- Pd<sub>3</sub>Be (space group Cmcm): PBEsol + Boltzmann transport (remark: the same calculation in r2SCAN missed its lab check) electrical resistivity due to phonon scattering at 673 K, current along a 10.0 micro-ohm cm, electron-phonon resistivity at 673 K along [010] 18.1 micro-ohm cm, c-axis phonon-limited resistivity at 673 K 23.1 micro-ohm cm, directionally averaged electron-phonon resistivity at 673 K 15.1 micro-ohm cm